First-principles data

CCSD(T)//ωB97X-D3(BJ) gives the gas-phase dissociation GeMe2(OMe)2 → GeMe2(OMe) + OCH3 (remark: not checked against measurements) a bond dissociation energy at 0 K of 4.19 eV.
CCSD(T)//ωB97X-D3(BJ) gives Se(CF<sub>3</sub>)<sub>2</sub>(g) dissociating to Se(CF<sub>3</sub>)(g) and CF<sub>3</sub>(g) (remark: not checked against measurements) a bond dissociation energy at 0 K of 2.70 eV.
ωB97M-V//ωB97X-D3(BJ) predicts that the gas-phase dissociation YH(tBu)2 → YH(tBu) + tBu (remark: not checked against measurements) has a bond dissociation energy at 0 K of 2.54 eV.
r²SCAN-D4//ωB97X-D3(BJ) predicts that the gas-phase dissociation Pt(OH)(dmap) → Pt(dmap) + OH (dmap: 1-dimethylamino-2-propoxo) (remark: not checked against measurements) has a bond dissociation energy at 0 K of 4.15 eV.
CCSD(T)//ωB97X-D3(BJ) predicts that the gas-phase bond fission of MnI(CO)₃ yielding Mn(CO)₃ + I (remark: not checked against measurements; some of this molecule's thresholds have a large triples correction; a ground state's spin is unsure; spin-contaminated) has a bond dissociation energy at 0 K of 3.30 eV.
PBE0-D3(BJ)//ωB97X-D3(BJ) predicts that the gas-phase dissociation VHEt3 → VEt3 + H (remark: not checked against measurements) has a bond dissociation energy at 0 K of 2.06 eV.
CCSD(T)//ωB97X-D3(BJ) predicts that the gas-phase dissociation InF3(SMe2) → InF3 + Me2S (remark: not checked against measurements) has a bond dissociation energy at 0 K of 1.29 eV.
r²SCAN-D4//ωB97X-D3(BJ) predicts that the gas-phase dissociation BMe3(NHMe2) → BMe2(NHMe2) + CH3 (remark: not checked against measurements) has a bond dissociation energy at 0 K of 3.70 eV.
r²SCAN-D4//ωB97X-D3(BJ) gives the gas-phase dissociation ScEt2(OH) → ScEt(OH) + C2H5 (remark: not checked against measurements) a bond dissociation energy at 0 K of 2.63 eV.
B2GP-PLYP-D3(BJ)//ωB97X-D3(BJ) predicts that the gas-phase dissociation La(OEt)3 → La(OEt)2 + OEt (remark: not checked against measurements; a structure keeps a stray imaginary mode) has a bond dissociation energy at 0 K of 4.60 eV.
PBE0-D3(BJ)//ωB97X-D3(BJ) predicts that the gas-phase dissociation Cu(nacnac)(CNMe) → Cu(nacnac) + CNMe (CNMe: methyl isocyanide, nacnac: N,N'-dimethyl-2,4-pentanediiminato) (remark: not checked against measurements) has a bond dissociation energy at 0 K of 1.55 eV.
r²SCAN-D4//ωB97X-D3(BJ) predicts that the gas-phase dissociation Y(OEt)3 → Y(OEt)2 + OEt (remark: not checked against measurements; a structure keeps a stray imaginary mode) has a bond dissociation energy at 0 K of 4.45 eV.
CCSD(T)//ωB97X-D3(BJ) gives the gas-phase dissociation Zn(SiCl3)Cl → Zn(SiCl3) + Cl (remark: not checked against measurements) a bond dissociation energy at 0 K of 4.55 eV.
CCSD(T)//ωB97X-D3(BJ) predicts that the gas-phase dissociation InPhCl2 → InPhCl + Cl (remark: not checked against measurements) has a bond dissociation energy at 0 K of 3.95 eV.
CCSD(T)//ωB97X-D3(BJ) predicts that the gas-phase dissociation Ti(vinyl)4 → Ti(vinyl)3 + C2H3 (remark: not checked against measurements) has a bond dissociation energy at 0 K of 2.75 eV.
B2GP-PLYP-D3(BJ)//ωB97X-D3(BJ) gives the gas-phase dissociation ScH(NMe2)2 → ScH(NMe2) + NMe2 (remark: not checked against measurements) a bond dissociation energy at 0 K of 3.93 eV.
PBE0-D3(BJ)//ωB97X-D3(BJ) predicts that the gas-phase dissociation BMe3(PMe3) → BMe2(PMe3) + CH3 (remark: not checked against measurements) has a bond dissociation energy at 0 K of 3.47 eV.
CCSD(T)//ωB97X-D3(BJ) predicts that the gas-phase dissociation SnMe(OMe)2 → SnMe(OMe) + OCH3 (remark: not checked against measurements) has a bond dissociation energy at 0 K of 1.86 eV.
CCSD(T)//ωB97X-D3(BJ) predicts that the gas-phase dissociation AsCl2(NEt2) → AsCl2 + NEt2 (remark: not checked against measurements) has a bond dissociation energy at 0 K of 2.63 eV.
B2GP-PLYP-D3(BJ)//ωB97X-D3(BJ) gives the gas-phase dissociation In(NH2)(NHtBu)2 → In(NHtBu)2 + NH2 (remark: not checked against measurements) a bond dissociation energy at 0 K of 2.99 eV.
CCSD(T)//ωB97X-D3(BJ) gives the gas-phase dissociation CF3CHFCF3 → CF3CHCF3 + F (parent molecule: 1,1,1,2,3,3,3-heptafluoropropane) (remark: not checked against measurements) a bond dissociation energy at 0 K of 4.65 eV.
ωB97M-V//ωB97X-D3(BJ) predicts that Sb(NCO)<sub>3</sub>(g) dissociating to Sb(NCO)<sub>2</sub>(g) and NCO(g) (remark: not checked against measurements) has a bond dissociation energy at 0 K of 3.35 eV.
CCSD(T)//ωB97X-D3(BJ) gives the gas-phase dissociation MnBr(CO)3 → MnBr(CO)2 + CO (remark: not checked against measurements; some of this molecule's thresholds have a large triples correction) a bond dissociation energy at 0 K of 1.23 eV.
r²SCAN-D4//ωB97X-D3(BJ) gives the gas-phase dissociation Co(CO)2(NO)(SMe2) → Co(CO)2(NO) + Me2S (remark: not checked against measurements) a bond dissociation energy at 0 K of 1.39 eV.